Simulation summary

hydrogen interstitial defect in amorphous In-Ga-Sn oxide of metal composition In:Ga:Sn = 4:1:1, site-averaged value
functional: HSE06 (relaxed in HSE06)
remark: a learned potential made the glass; not checked against measurements; some of its traps are shallow in r2SCAN, and may ionise in a larger cell
relative energy of OH beside two trapped electrons with respect to the hydride (q = -1): -0.64 eV